First-principles data

compound	symmetry	case	experimental value	functional	remark	result
SiWO5	I4mm	-	-	vdW-DF-cx	doubtful	hole mass (harmonic mean over directions) 1.393 m_e
lead titanate	Pm-3m	at the lattice parameters of PbHfO3	-	PBE	doubtful	hole mass (harmonic mean over directions) 1.580 m_e
alpha-SnSe	Pnma	+0.75% shear strain between [001] and [100]	unstrained SnSe (orthorhombic, distorted NaCl, Pnma): hole mass = 0.15 m_e	rev-vdW-DF2	-	hole mass (harmonic mean over directions) 0.266 m_e; energy relative to the unstrained cell 0.071 meV/atom; shear stress 0.119 GPa
ZnSn5O6	Pmm2	-	-	GLLB-SC	-	hole mass (harmonic mean over directions) 0.814 m_e